According to r²SCAN, FeNiPt2 in P4/mmm, no. 123 has a modulus of rigidity (G) of 104 GPa and an elastic modulus of 271 GPa.
According to r²SCAN, Ti2ZnN in P63/mmc has a modulus of rigidity (G) of 103 GPa and an elastic modulus of 252 GPa.
At the r²SCAN level, Cu3In in Pmmn, no. 59 shows a modulus of rigidity (G) of 32 GPa and an elastic modulus of 89 GPa.
At the r2SCAN+rVV10 level, Bi7TiSb24S48 in Cm shows a modulus of rigidity (G) of 17 GPa and an elastic modulus of 44 GPa.